First-principles data

r²SCAN predicts that K$_4$Ti$_2$NH$_2$OF$_{15}$ (P1) has an incompressibility of 15 GPa. HSE predicts that scheelite-type ZrSiO$_4$ has a calculated direct band gap of 6.08 eV. r²SCAN predicts that Li$_{22}$Cu$_4$O$_{13}$ (C2/m) has an incompressibility of 88 GPa. r²SCAN predicts that MoCrP$_2$ (P$\bar{6}$m2) has a net magnetic moment μ of 0.0 μB per atom.